Computed values

formula & symmetry & theory & result \\
\hline
monoclinic Ta$_7$Mo & C2/m & r2SCAN meta-GGA & elastic constant (C46) 1.7 GPa \\
defect chalcopyrite ZnGa2Se4 & I-4 & r2SCAN meta-GGA & elastic constant (C11) 66.0 GPa; elastic constant (C12) 30.5 GPa; elastic constant (C13) 34.3 GPa; elastic constant (C33) 70.3 GPa; elastic constant (C44) 38.4 GPa; elastic constant (C66) 37.4 GPa \\
Ca6MgGa5 & Cmmm & r2SCAN meta-GGA & elastic constant (C11) 87.8 GPa; elastic constant (C12) 3.0 GPa; elastic constant (C13) 32.2 GPa; elastic constant (C22) 85.8 GPa; elastic constant (C23) 29.7 GPa; elastic constant (C33) 48.1 GPa \\
tetragonal Ba$_4$BiPO & I4mm & r2SCAN+rVV10 & elastic constant (C11) 63.9 GPa; elastic constant (C12) 29.8 GPa; elastic constant (C13) 22.5 GPa; elastic constant (C33) 66.5 GPa; elastic constant (C44) 16.7 GPa; elastic constant (C66) 24.2 GPa \\
tetragonal Hf$_6$AlSn & P4/mmm & r2SCAN meta-GGA & elastic constant (C11) 145 GPa; elastic constant (C12) 95.4 GPa; elastic constant (C13) 101 GPa; elastic constant (C33) 150 GPa; elastic constant (C44) 87.9 GPa; elastic constant (C66) 95.2 GPa \\
orthorhombic Nb$_8$Ir & Fmmm & r2SCAN meta-GGA & elastic constant (C11) 265 GPa; elastic constant (C12) 140 GPa; elastic constant (C13) 187 GPa; elastic constant (C22) 303 GPa; elastic constant (C23) 145 GPa; elastic constant (C33) 277 GPa \\
tetragonal YMgSb$_2$ & P4/nmm & r2SCAN+rVV10 & elastic constant (C11) 105 GPa; elastic constant (C12) 42.6 GPa; elastic constant (C13) 33.3 GPa; elastic constant (C33) 106 GPa; elastic constant (C44) 29.6 GPa; elastic constant (C66) 45.7 GPa \\
CaMg3O4 & Cmmm & r2SCAN meta-GGA & elastic constant (C11) 310 GPa; elastic constant (C12) 85.6 GPa; elastic constant (C13) 57.3 GPa; elastic constant (C22) 272 GPa; elastic constant (C23) 90.8 GPa; elastic constant (C33) 293 GPa \\
SrCoZr2N4 & Cmcm & r2SCAN meta-GGA & elastic constant (C11) 345 GPa; elastic constant (C12) 91.7 GPa; elastic constant (C13) 79.7 GPa; elastic constant (C22) 349 GPa; elastic constant (C23) 97.5 GPa; elastic constant (C33) 310 GPa \\
orthorhombic difluorophenol (C$_6$H$_4$F$_2$O) & P2$_1$2$_1$2$_1$ & r2SCAN+rVV10 & elastic constant (C44) 9.8 GPa; elastic constant (C55) 7.0 GPa; elastic constant (C66) 9.4 GPa \\
monoclinic C$_{14}$H$_9$ClN$_2$O$_2$ & P2$_1$ & r2SCAN+rVV10 & elastic constant (C46) -5.2 GPa \\
LaY3Mo4O14 & P-1 & r2SCAN+U & elastic constant (C44) 89.6 GPa; elastic constant (C55) 86.2 GPa; elastic constant (C66) 95.3 GPa; elastic constant (C14) -4.5 GPa; elastic constant (C15) -6.2 GPa; elastic constant (C16) -1.4 GPa \\